[HSE06@PBE] ordered Al₀.₅Ga₀.₅As [P4̄m2]: theoretical band gap Eg = 1.9 eV